{"formula": "trigonal Ag9Te", "sg": "P3", "case": "no spin", "xc": "r2SCAN+rVV10", "volume [Å³/atom]": 19}
{"formula": "rhombohedral ZrSrN2", "sg": "R-3m", "xc": "hybrid DFT (HSE06)", "theoretical least direct gap [eV]": 1.72, "density [g/cm³]": 5.95, "energy above competing phases [meV/atom]": 11}
{"formula": "monoclinic Mg(OH)2·3H2O", "sg": "Cc", "xc": "r2SCAN+rVV10", "density [g/cm³]": 1.88, "energy above competing phases [meV/atom]": 47, "cohesive energy [eV/atom]": 3.80}
{"formula": "tetragonal OsNb2", "sg": "I4/mmm", "xc": "DFT (r2SCAN)", "bulk modulus [GPa]": 247}
{"formula": "monoclinic Mn3MgLi2O6", "sg": "C2/m", "xc": "DFT (r2SCAN)", "volume [Å³/atom]": 9}
{"formula": "triclinic Cr2Li2Si2O11", "sg": "P1", "xc": "DFT (r2SCAN)", "net moment [μB/atom]": 0.0}
{"formula": "γ-Fe2SiO4", "sg": "Fd-3m", "xc": "PBE+U", "theoretical least direct gap [eV]": 2.75}
{"formula": "Ca3Mg3Sb4", "sg": "R-3m", "xc": "DFT (r2SCAN)", "volume [Å³/atom]": 29}
{"formula": "CuGaI4", "sg": "I-42m", "xc": "r2SCAN+rVV10", "energy of formation [eV/atom]": -0.4}
{"formula": "triclinic VMnCsO4", "sg": "P1", "xc": "r2SCAN+U", "largest atomic moment [μB]": 3.94, "magnetisation [T]": 0.00, "lead of parallel spins over the best other order [meV per magnetic atom]": -5}
{"formula": "Pd4Se3S", "sg": "P42/nmc", "xc": "DFT (r2SCAN)", "net moment [μB/atom]": 0.0}
{"formula": "trigonal Rh2SrSb2", "sg": "P3221", "xc": "DFT-PBEsol", "density [g/cm³]": 7.45, "states at Fermi level [per eV per atom]": 0.084}